DFT-r2SCAN predicts that La3Pd3Cu2 (P-62m) has a bulk modulus of 79 GPa.
DFT-r2SCAN gives a ScPd5(10-11) slab (P6/mmm) (remark: perhaps lowered by a distortion) a surface energy of 1.34 J/m².